Calculated properties

Formula  System  Theory  Remark  Shortest distance from the molecule's Hf to an inhibitor's O [Å]  Height of the precursor's Hf above the undisturbed layer's top heavy atom [Å]  Net Bader charge of the adsorbed molecule [e]
amorphous SiO2 with 4.1 OH/nm²  tetrakis(dimethylamido)hafnium adsorbed on a full inhibitor layer of butylphosphonic acid (bound by BuPO3H2 + OH* → PC4H10O3* + H2O; 3.4 per nm²), less one molecule per cell,, supercell area of 1.45 nm²  r²SCAN+rVV10  one patch of a glass that a learned potential made; the slab has a lower form  2.29  -2.2  0.01